DFT results

an interstitial O2 molecule in amorphous InGaZnO4 (cooled at 270 K/ps), at a site beside a void where it rests at charge 0 as a triplet O2 molecule, with O bonded to no metal, and O bonded to no metal
functional: HSE06
remark: a learned potential made the glass; not checked against measurements, and a related check on crystals missed; one site in one model; includes a lasting rearrangement of the glass
correlation energy U including structural relaxation: -0.18 eV